Simulation summary

* Si₂CN₄ in Aea2, No. 41, substitutional hafnium impurity at the carbon site (Hf_C): HSE06 hybrid DFT (remark: this charge state isn't settled) distance from the Hf atom to its nearest neighbour, N (charge -3) 1.92 Å, displacement of the Hf atom from the lattice site (charge -3) 1.68 Å, distance from the Hf atom to its nearest neighbour, N (charge -4) 1.90 Å, displacement of the Hf atom from the lattice site (charge -4) 1.28 Å